{"compound": "SiH3(NMe2) adsorbed on bare Ge(111), with adatoms and rest atoms (2×2)", "system": "coverage 0.60 per nm², intact", "method": "RPBE-D3//r2SCAN+rVV10", "remark": "the same calculation in r2SCAN+rVV10 missed its lab check", "adsorption energy E_ads (negative = exothermic) [eV]": -0.41}
{"compound": "near-interface Si vacancy in an a-SiO2/a-InGaZnO4 stack", "system": "at a depth of 1.8 Å in amorphous SiO2 from interface 1", "method": "HISS", "remark": "one site in one model; a metastable level in HSE06; includes a wider rearrangement of the stack; an unsure charge correction; the same calculation in HSE06 missed its lab check", "-1/-2 CTL referenced to the VBM of amorphous InGaZnO4 [eV]": 1.87}